DFT results

Crystal & Space group & Functional & Remark & Result \\
\hline
Pb$_2$AgLiCl$_6$ & R3 & GGA-PBEsol & doubtful & hole effective mass (harmonic mean over directions) 6.078 m_e \\
LaAgOSe & P4/nmm & HSE & without LO-TO splitting & highest phonon wavenumber at q = 0 (without LO–TO splitting) 441 cm-1 \\
C2Si3 & Cm & r²SCAN & - & formation enthalpy 0.5 eV atom⁻¹ \\
GaMg$_3$ & Pm-3m & PET-OMAD-S (machine-learned potential) & - & speed of sound (longitudinal, polycrystalline) 4.821 km s⁻¹; transverse wave speed c$_T$ in a polycrystalline solid 2.678 km s⁻¹; Debye temperature Θ$_D$ from the average sound velocity 326.9 K \\